{"compound": "zircon (ZrSiO4)", "system": "Al–P complex (Al_Si–P_Si), charge +1, spin 1/2, about Cs symmetry, nucleus: Zr with 8 O at 2.07 to 2.30 Å, 2.23 Å from the atom with the most spin", "method": "DD-PBE0 on HSE06 geometries", "remark": "the isotropic part is numerically unsure by about 3 MHz; the isotropic part lacks core polarization", "a_iso(⁹¹Zr) [MHz]": 8.31}